| formula | space group | theory | bulk modulus B [GPa] | lab value |
|---|---|---|---|---|
| Cd3Mg2S3Se2 | R3m | DFT (PBEsol) | 56 | - |
| CdHgSeTe | Pm | WC | 49 | - |
| orthorhombic Zr3Co4Ge4 | Immm, orthorhombic | DFT (PBEsol) | 181 | - |
| Ru3Al5 | P4mm | PET-OMat-S (machine-learned potential) | 126 | - |
| tetragonal LaIr2Ga2 | I4/mmm, tetragonal | HSE06 hybrid DFT | 126 | - |
| monoclinic K3Tl2InI6 | Cm, monoclinic | SevenNet-l3i5 (machine-learned potential) | 14 | - |
| monoclinic cadmium metastannate | C2/m, monoclinic | rVV10 | 91 | CdSnO3 (phase not stated): bulk modulus = 185 GPa |
| cubic ZnPtSn | F-43m, cubic | PET-MAD-S 1.6 (machine-learned potential) | 101 | - |
| tetragonal MgIrZn2 | I4/mmm, tetragonal | HSE06 hybrid DFT | 130 | - |
| Nb8Ni3Ru | C2/m | DFT (PBEsol) | 203 | - |
| hexagonal CaRhAl | P-62m, hexagonal | PET-MAD-S 1.6 (machine-learned potential) | 86 | - |
| orthorhombic InAl4Sb5 | Imm2, orthorhombic | DFT (PBEsol) | 51 | - |